Computed values

amorphous InGaZnO4, In atom (bonded to 6 O at 2.05 to 2.50 Å), defect-free, quenched sample 4
functional: r2SCAN with semicore states
remark: such values missed their lab check, which had only other elements; a learned potential made the glass
quadrupole coupling constant C_Q of ¹¹⁵In: -130 MHz

amorphous oxide with a metal composition of In:Ga:Zn = 3:1:1, In atom (bonded to 6 O; 2.99 Å from the defect) at interstitial H (charge -1; as H on metal; nearest metals Zn at 1.7 Å, In at 1.9 Å, In at 3.0 Å, In at 3.3 Å and Ga at 3.4 Å)
functional: HSE06 on r2SCAN geometries
remark: such values missed their lab check, which had only other elements; a learned potential made the glass; usually not the lowest form at this charge
quadrupole coupling constant C_Q of ¹¹⁵In: -174 MHz

a-In-Zn-O (cation ratio In:Zn = 1:3), In atom (bonded to 5 O; to 6 O without the defect; 2.66 Å from the defect) at an O vacancy (charge +2; the missing O was bonded to 2 In and 2 Zn; nearest metals Zn at 1.8 Å, Zn at 2.4 Å, In at 2.6 Å, Zn at 2.6 Å and In at 2.7 Å)
functional: HSE06 on r2SCAN geometries
remark: such values missed their lab check, which had only other elements; a learned potential made the glass
quadrupole coupling constant C_Q of ¹¹⁵In: 353 MHz

amorphous oxide with a metal composition of In:Ga:Zn = 4:2:3, In atom (bonded to 6 O; 2.81 Å from the defect) at interstitial H (charge -1; as a hydroxyl; nearest metals Zn at 2.3 Å, Zn at 2.5 Å, Zn at 2.7 Å, In at 2.7 Å and In at 2.8 Å)
functional: LAK on r2SCAN geometries
remark: such values missed their lab check, which had only other elements; a learned potential made the glass; it may ionize in a larger cell; metals trap two of the electrons, and in HSE06 such forms are almost never as stable as charge +1
quadrupole coupling constant C_Q of ¹¹⁵In: 188 MHz